Calculated properties

Crystal, System, Theory, Remark, Result
"EtSH adsorbed on InP(100)-(2×2), ending in P dimers with one H each", "coverage 0.72 per nm², intact", r2SCAN+rVV10, -, surface distortion energy 0.03 eV; energy cost of distorting the adsorbate from its free geometry to its adsorbed geometry 0.00 eV; ΔE_int of the deformed adsorbate and slab -0.57 eV; dispersion component of the adsorption energy from the nonlocal correlation functional -0.29 eV
"H-covered Ru(0001) (θ = 1 ML, fcc sites)", "Ru atom (in a molecule with no bond to the surface; bonded to 10 C) of intact adsorbed Ru(EtCp)2, adsorbate coverage of 0.99 per nm²", PBEsol ΔSCF on r2SCAN+rVV10 geometries, "not checked against measurements; a charge-transfer final state, so the main line may lie higher; less sure for a transition metal in a compound", "core-level Ru 3d5/2 binding-energy shift (relative to Ru bonded to 10 C in gaseous Ru(EtCp)2, after adding the adsorbate-free surface's work function) -0.57 eV"
"hydroxylated hexagonal La2O3(0001), with 10.0 OH per nm²", "surface O atom (bonded to 5 La; 3.3 Å below the adsorbate-free surface's top heavy atom) beside the adsorbed product of the step O-Zr(NEtMe)3* + H2O → O-Zr(NEtMe)2(OH)* + HNEtMe (earlier: Zr(NEtMe)4 binds at O-H and loses NEtMe as HNEtMe), coverage 0.83 per nm²", r2SCAN ΔSCF on r2SCAN+rVV10 geometries, "its lab check passed, but had no case like this; one of several forms of this termination; the surface is metastable, as it has a lower form; the substrate's O line converged slowly; the product may have lower forms", initial-state contribution to the substrate-referenced oxygen 1s binding-energy shift -0.28 eV
one V atom on an unsupported 1H-MoS₂ monolayer in which a single Mo is replaced with Nb, at the transition state for crossing the sheet, r2SCAN+rVV10, -, "shortest V–Nb distance d_min 2.33 Å; deformation energy, E_def, of the 2D sheet 4.77 eV"